First-principles data

r²SCAN predicts that chalcopyrite CdSiAs₂ has a magnetization M of 0.00 μB/atom.
r²SCAN predicts that tetragonal WOsAl [#107] has an E_form of -0.24 eV atom⁻¹.
r2SCAN, for the best-conducting or the mean polarisation predicts that hexagonal Zr₈S [#193] has an energy of the lowest-lying plasmon mode for the most conducting or the mean polarization of 17.05 eV.
r²SCAN predicts that monoclinic Rb₂Si₂O₅ [#15] has an E_form of -2.71 eV atom⁻¹. When Rb2Si2O5 (phase not stated) is measured, the formation enthalpy is -587.5 kcal/mol (298 K).
r²SCAN gives Sc3Al5O12 [R3] (temperature: 300) a lattice contribution to the thermal conductivity at 300 K, maximized over direction (Boltzmann equation, r2SCAN functional) of 12.08 W/m-K, a lattice contribution to the thermal conductivity at 300 K (directional average, single isotope per element, r2SCAN + BTE) of 11.64 W/m-K, a four-phonon contribution to the total scattering rate of heat-carrying phonons at 300 K (BTE, r2SCAN) of 2.2 %, a phonon mean free path at 50% cumulative lattice thermal conductivity at 300 K (BTE, r2SCAN) of 67.8 nm, a lattice thermal conductivity κ_a at 300 K from r2SCAN BTE calculations of 11.42 W/m-K and a lattice thermal conductivity along the b axis at 300 K (BTE, r2SCAN) of 11.42 W/m-K.
r²SCAN gives tetragonal La₂Rh₃PdGe₄ [#115] an E_form of -0.92 eV atom⁻¹.
Boltzmann equation in PET-MAD, on a structure that the potential relaxed and DFT didn't gives Lu6Th2V5Re3B32 [Pm] (temperature: 300) a relative coherence contribution to the lattice thermal conductivity at 300 K (BTE, machine-learned potential) of 2.35 %, a four-phonon scattering fraction for heat-carrying phonons at 300 K (BTE, MLIP) of 4.1 %, a phonon mean free path at which the normalized cumulative κ_L reaches 0.5 (BTE with an MLFF, T = 300 K) of 135.6 nm, a κ_L along a at 300 K (MLIP, BTE) of 16.27 W/m-K, a lattice thermal conductivity κ_b at 300 K from BTE calculations with an ML potential of 13.80 W/m-K and a lattice thermal conductivity κ_L in the c direction at 300 K from the phonon BTE with a machine learning interatomic potential of 15.44 W/m-K.
Boltzmann equation in r2SCAN predicts that triclinic Lu₄Zr₃O₁₂ [#2] has a fraction of the phonon thermal conductivity carried by interband tunneling at 300 K (r2SCAN BTE) of 9.94 %, a max-to-min anisotropy ratio of the phonon thermal conductivity at 300 K from r²SCAN BTE calculations of 1.37, a r2SCAN phonon thermal conductivity κ_ph in the direction of poorest heat conduction at 300 K of 4.10 W/m-K, a mean relative phonon linewidth at 300 K (BTE, r2SCAN) of 2.43 % and a r2SCAN BTE lattice thermal conductivity at 300 K, averaged over x, y and z of 4.91 W/m-K.